DFT results

MgCuS2 (space group P3m1) was studied in PBEsol+DMFT, where its theoretical E_gap equals 0.00 eV.
Within HSE06, the (010) face of monoclinic Hf2CuGe (space group P21/m, No. 11) (5.6 Å thick film) is found to have a theoretical E_gap of 0.00 eV.